Simulation summary

Formula  Symmetry  Theory  Computed E_g [eV]
VCoSi2  P4/mmm  PBE  0.00
PtZn3SiS2  R-3m  PBE  0.00